free pair of neutral iodine and osmium atoms, lowest electronic state found, head-on collision, by centre-of-mass energy; scalar-relativistic r2SCAN (remark: not checked against measurements); r_min(E = 300 eV): 1.015 Å; r_min(E = 1000 eV): 0.760 Å; r_min(E = 3000 eV): 0.560 Å
free pair of neutral bromine and osmium atoms, lowest electronic state found, head-on collision, by centre-of-mass energy; scalar-relativistic LDA (remark: not checked against measurements; lacks spin-orbit coupling, which matters here); r_min(E = 1 eV): 1.761 Å; r_min(E = 3 eV): 1.706 Å; r_min(E = 10 eV): 1.581 Å; r_min(E = 30 eV): 1.396 Å; r_min(E = 100 eV): 1.154 Å
free pair of neutral helium and zirconium atoms, lowest electronic state found, head-on collision, by centre-of-mass energy; scalar-relativistic r2SCAN (remark: not checked against measurements; r2SCAN's free Zr atom has a configuration that isn't the lowest in CCSD(T)); r_min(E = 1 eV): 1.668 Å; r_min(E = 3 eV): 1.445 Å; r_min(E = 10 eV): 1.180 Å; r_min(E = 30 eV): 0.915 Å; r_min(E = 100 eV): 0.642 Å
free pair of neutral carbon and rhodium atoms, lowest electronic state found, head-on collision, by centre-of-mass energy; scalar-relativistic MP2 (remark: not checked against measurements); r_min(E = 3 eV): 1.173 Å; r_min(E = 10 eV): 1.095 Å; r_min(E = 30 eV): 0.969 Å; r_min(E = 100 eV): 0.790 Å; r_min(E = 300 eV): 0.609 Å; r_min(E = 1000 eV): 0.4051 Å
free pair of neutral technetium and cesium atoms, lowest electronic state found, head-on collision, by centre-of-mass energy; scalar-relativistic LDA (remark: not checked against measurements); r_min(E = 1000 eV): 0.714 Å; r_min(E = 3000 eV): 0.515 Å
an isolated pair of neutral Mn and Kr atoms, lowest electronic state found, head-on collision, by centre-of-mass energy; scalar-relativistic r2SCAN (remark: not checked against measurements); r_min(E = 1000 eV): 0.569 Å; r_min(E = 3000 eV): 0.3932 Å
free pair of neutral tin and mercury atoms, lowest electronic state found, head-on collision, by centre-of-mass energy; scalar-relativistic PBE0 (remark: not checked against measurements); r_min(E = 1 eV): 2.225 Å; r_min(E = 3 eV): 2.056 Å; r_min(E = 10 eV): 1.813 Å; r_min(E = 30 eV): 1.564 Å; r_min(E = 100 eV): 1.284 Å; r_min(E = 300 eV): 1.026 Å
free pair of neutral helium and silver atoms, lowest electronic state found, head-on collision, by centre-of-mass energy; scalar-relativistic PBE0 (remark: not checked against measurements); r_min(E = 1000 eV): 0.2754 Å; r_min(E = 3000 eV): 0.1552 Å
free pair of neutral chromium and indium atoms, lowest electronic state found, head-on collision, by centre-of-mass energy; scalar-relativistic CCSD(T) (remark: not checked against measurements); r_min(E = 3000 eV): 0.4273 Å
free pair of neutral xenon and lutetium atoms, lowest electronic state found, head-on collision, by centre-of-mass energy; scalar-relativistic CCSD(T) (remark: not checked against measurements); r_min(E = 1 eV): 2.688 Å; r_min(E = 3 eV): 2.344 Å; r_min(E = 10 eV): 1.970 Å; r_min(E = 30 eV): 1.636 Å; r_min(E = 100 eV): 1.289 Å; r_min(E = 300 eV): 1.004 Å
free pair of neutral titanium and tungsten atoms, lowest electronic state found, head-on collision, by centre-of-mass energy; scalar-relativistic r2SCAN (remark: not checked against measurements; r2SCAN's free Ti atom has a configuration that isn't the lowest in CCSD(T); lacks spin-orbit coupling, which matters here); r_min(E = 1 eV): 1.619 Å; r_min(E = 3 eV): 1.556 Å; r_min(E = 10 eV): 1.432 Å; r_min(E = 30 eV): 1.264 Å; r_min(E = 100 eV): 1.043 Å
free pair of neutral yttrium and xenon atoms, lowest electronic state found, head-on collision, by centre-of-mass energy; scalar-relativistic CCSD(T) (remark: not checked against measurements); r_min(E = 3000 eV): 0.501 Å
free pair of neutral neon and iodine atoms, lowest electronic state found, head-on collision, by centre-of-mass energy; scalar-relativistic PBE0 (remark: not checked against measurements); r_min(E = 1 eV): 2.215 Å; r_min(E = 3 eV): 1.902 Å; r_min(E = 10 eV): 1.550 Å; r_min(E = 30 eV): 1.253 Å; r_min(E = 100 eV): 0.980 Å; r_min(E = 300 eV): 0.745 Å
an isolated pair of neutral Kr and Sn atoms, lowest electronic state found, head-on collision, by centre-of-mass energy; scalar-relativistic ωB97M-V (remark: not checked against measurements); r_min(E = 1 eV): 2.436 Å; r_min(E = 3 eV): 2.158 Å; r_min(E = 10 eV): 1.830 Å; r_min(E = 30 eV): 1.526 Å; r_min(E = 100 eV): 1.196 Å; r_min(E = 300 eV): 0.930 Å
free pair of neutral boron and iron atoms, lowest electronic state found, head-on collision, by centre-of-mass energy; scalar-relativistic CCSD(T) (remark: not checked against measurements); r_min(E = 1 eV): 1.311 Å; r_min(E = 3 eV): 1.227 Å; r_min(E = 10 eV): 1.066 Å; r_min(E = 30 eV): 0.886 Å; r_min(E = 100 eV): 0.678 Å; r_min(E = 300 eV): 0.4964 Å
free pair of neutral helium and sodium atoms, lowest electronic state found, head-on collision, by centre-of-mass energy; scalar-relativistic CCSD(T) (remark: not checked against measurements); r_min(E = 1000 eV): 0.1461 Å; r_min(E = 3000 eV): 0.0699 Å
free pair of neutral fluorine and xenon atoms, lowest electronic state found, head-on collision, by centre-of-mass energy; scalar-relativistic MP2 (remark: not checked against measurements); r_min(E = 1000 eV): 0.4919 Å; r_min(E = 3000 eV): 0.3239 Å
an isolated pair of neutral K and Y atoms, lowest electronic state found, head-on collision, by centre-of-mass energy; scalar-relativistic LDA (remark: not checked against measurements); r_min(E = 1000 eV): 0.552 Å; r_min(E = 3000 eV): 0.3787 Å
an isolated pair of neutral Pd and In atoms, lowest electronic state found, head-on collision, by centre-of-mass energy; scalar-relativistic LDA (remark: not checked against measurements); r_min(E = 1000 eV): 0.707 Å; r_min(E = 3000 eV): 0.511 Å
free pair of neutral boron and lead atoms, lowest electronic state found, head-on collision, by centre-of-mass energy; scalar-relativistic Hartree-Fock (remark: not checked against measurements); r_min(E = 300 eV): 0.655 Å; r_min(E = 1000 eV): 0.4389 Å; r_min(E = 3000 eV): 0.2861 Å
an isolated pair of neutral Nb and Os atoms, lowest electronic state found, head-on collision, by centre-of-mass energy; scalar-relativistic MP2 (remark: not checked against measurements; lacks spin-orbit coupling, which matters here; far from CCSD(T), as second order isn't enough); r_min(E = 1 eV): 1.557 Å; r_min(E = 3 eV): 1.533 Å; r_min(E = 10 eV): 1.466 Å; r_min(E = 30 eV): 1.344 Å
free pair of neutral vanadium and cobalt atoms, lowest electronic state found, head-on collision, by centre-of-mass energy; scalar-relativistic ωB97M-V (remark: not checked against measurements); r_min(E = 1000 eV): 0.511 Å; r_min(E = 3000 eV): 0.3496 Å
free pair of neutral cobalt and thallium atoms, lowest electronic state found, head-on collision, by centre-of-mass energy; scalar-relativistic r2SCAN (remark: not checked against measurements); r_min(E = 300 eV): 0.891 Å; r_min(E = 1000 eV): 0.661 Å; r_min(E = 3000 eV): 0.4838 Å
free pair of neutral vanadium and zirconium atoms, lowest electronic state found, head-on collision, by centre-of-mass energy; scalar-relativistic MP2 (remark: not checked against measurements; less sure, as one determinant describes the pair poorly; far from CCSD(T), as second order isn't enough); r_min(E = 1 eV): 1.516 Å; r_min(E = 3 eV): 1.483 Å
free pair of neutral vanadium and palladium atoms, lowest electronic state found, head-on collision, by centre-of-mass energy; scalar-relativistic PBE0 (remark: not checked against measurements); r_min(E = 1000 eV): 0.598 Å; r_min(E = 3000 eV): 0.414 Å
an isolated pair of neutral Fe and Sr atoms, lowest electronic state found, head-on collision, by centre-of-mass energy; scalar-relativistic ωB97M-V (remark: not checked against measurements); r_min(E = 1000 eV): 0.583 Å; r_min(E = 3000 eV): 0.4034 Å
free pair of neutral cadmium and barium atoms, lowest electronic state found, head-on collision, by centre-of-mass energy; scalar-relativistic PBE0 (remark: not checked against measurements); r_min(E = 1000 eV): 0.734 Å; r_min(E = 3000 eV): 0.530 Å
an isolated pair of neutral Co and Xe atoms, lowest electronic state found, head-on collision, by centre-of-mass energy; scalar-relativistic MP2 (remark: not checked against measurements; far from CCSD(T), as second order isn't enough); r_min(E = 10 eV): 1.599 Å
an isolated pair of neutral N and Ni atoms, lowest electronic state found, head-on collision, by centre-of-mass energy; scalar-relativistic r2SCAN (remark: not checked against measurements); r_min(E = 1000 eV): 0.3646 Å; r_min(E = 3000 eV): 0.2261 Å
free pair of neutral scandium and bromine atoms, lowest electronic state found, head-on collision, by centre-of-mass energy; scalar-relativistic LDA (remark: not checked against measurements); r_min(E = 1 eV): 1.732 Å; r_min(E = 3 eV): 1.673 Å; r_min(E = 10 eV): 1.533 Å; r_min(E = 30 eV): 1.326 Å; r_min(E = 100 eV): 1.042 Å; r_min(E = 300 eV): 0.789 Å
free pair of neutral phosphorus and hafnium atoms, lowest electronic state found, head-on collision, by centre-of-mass energy; scalar-relativistic CCSD(T) (remark: not checked against measurements); r_min(E = 1000 eV): 0.568 Å
an isolated pair of neutral Zr and Te atoms, lowest electronic state found, head-on collision, by centre-of-mass energy; scalar-relativistic MP2 (remark: not checked against measurements); r_min(E = 1000 eV): 0.704 Å; r_min(E = 3000 eV): 0.4998 Å